r2SCAN meta-GGA gives a neutral Nb vacancy (site 2 of 4) in Nb6WIr (space group Amm2) (32-atom cell) a mean outward shift of the defect site's first shell of neighbours of -0.079 Å and a largest shift of a host atom of 0.087 Å.

DFT (PBEsol) gives Ni1 Sn1 Te4 (space group P2/m) a density of states within about 0.4 eV of the Fermi level of 0.526 states/eV per atom.

rVV10 predicts that the Sn2 Ta1(101) surface (space group I4/mcm) (10.8 Å thick film) has a work function of 4.46 eV.

DFT (PBEsol) predicts that a neutral vanadium-site vacancy in N4 Ti2 V1 Zr1 (space group F222) (simulation box of 32 atoms) has a density of states within about 0.4 eV of the Fermi level of 0.447 states/eV per atom, a spin polarisation near the Fermi level of -2.68 %, a net spin moment of the cell of 0.340 μB and a largest spin moment on one atom of 1.008 μB.

r2SCAN meta-GGA predicts that Mn substituting for Sc in delafossite ScCuO2 (space group R-3m) (1 in 13) has a substitution energy of 4.86 eV.

r2SCAN meta-GGA gives the Sc3 Se2 Te2(110) surface (space group C2/m) (3.7 Å thick film) a surface energy of 0.63 J/m².

r2SCAN+rVV10 gives a neutral Se-site vacancy (site 1 of 5) in Mo2 S3 Se5 Ta2 (space group P3m1) (simulation box of 48 atoms) a density of states within about 0.4 eV of the Fermi level of 0.402 states/eV per atom.

BEEF-vdW gives dinickel diphosphate (space group C2/m) (remark: not the ground state) a net moment of 0.36 μB per atom.

HSE06 hybrid DFT gives a La atom occupying an Y lattice site (14-fold site) in In1 Pd4 Y5 (space group P4/mmm) (1 out of 20) a density of states within about 0.4 eV of the Fermi level of 0.513 states/eV per atom.

PBEsol+DMFT predicts that a slab model of the (100) surface of Ga2 V1 Zn1 (~9 Å thick, outermost V replaced by Ti) has a largest lasting moment of a d shell in the paramagnet of 0.925 μB, a largest instantaneous moment of a d shell of 2.144 μB and a mass enhancement of the quasiparticles of 1.520.

DFT (PBEsol) gives Ag3 Ca4 Ge1 (space group R-3m) a density of states within about 0.4 eV of the Fermi level of 0.439 states/eV per atom.

DFT-LDA predicts that the Au1 Ni1 Sb1(110) surface (space group F-43m) (6.4 Å thick film) (remark: doubtful) has a density of states within about 0.2 eV of the Fermi level of 0.591 states/eV per atom.